Simulation summary

crystal & symmetry & case & theory & remark & E_f [eV] \\
\hline
HfGa2Cd3O8 & Cm, No. 8 & neutral vacant O site (Va_O) (site 4 of 8), 28-atom cell, from the pure elements & MACE-MPA-0+D3(BJ) (machine-learned potential) & - & 2.82 \\
In2GaAl4P7 & Cm & neutral In vacancy (site 1 of 2), 28-atom cell, from the pure elements & HSE06 & doubtful: it includes the strain energy of another functional's geometry & 4.89 \\
Nb2Na2Se3S & P3m1, No. 156 & neutral interstitial S (S_i), 32-atom cell, from the pure elements & LDA & doubtful: it includes the strain energy of another functional's geometry & 1.24 \\
TlCdSbCl6 & P312 & neutral Cl vacancy, 27-atom cell, from the pure elements & r²SCAN & - & 2.69 \\
Ti3Ir2Si3 & Cmcm & neutral Ti-on-Si antisite (next to 2 Ir and 7 Ti), 48-atom cell, from the pure elements & r²SCAN & - & 2.04 \\
PdZrGe & P2_1/m, No. 11 & neutral antisite Pd on the Zr sublattice (Pd_Zr) (next to 5 Ge, 6 Pd and 4 Zr), 36-atom cell, from the pure elements & MACE-MPA-0 (machine-learned potential) & - & 1.63 \\
SnIn2Mg3O8 & Cm, No. 8 & neutral antisite Mg on the In sublattice (Mg_In) (site 1 of 2), 28-atom cell, from the pure elements & r²SCAN & - & 0.27 \\
ZrCuScSe4 & Imma, No. 74 & neutral vacant Se site (Va_Se) (next to 1 Cu, 2 Sc and 1 Zr), 28-atom cell, from the pure elements & HSE06 & doubtful: it includes the strain energy of another functional's geometry & 3.76 \\